DFT results

We ran r2SCAN+D3(BJ)-ATM on a nanosheet of S2 Zr1 (space group R-3m, #166) (N = 4 layers) and found that its cleavage energy is 0.26 J/m2.
When Ga substituting for Sn in TiSnSe4 (space group P-3m1) (1 in 8) is calculated with rVV10, the density of states within about 0.4 eV of the Fermi level is 0.412 states/eV per atom.
When the (11-20) surface plane of C2 Ga1 S1 Ti4 (space group P-6m2, #187) (film thickness 7.8 Å) is calculated with SOGGA, the density of states within about 0.2 eV of the Fermi level is 0.637 states/eV per atom.
We ran DFT-HSE06 on the (11-20) surface plane of Co1 Fe1 Ni1 Pt1 (space group R3m, #160) (film thickness 7.8 Å) (remark: doubtful: the run may have ended in a false, metastable or unconverged electronic or spin state) and found that its magnetic moment is 1.58 μB/atom.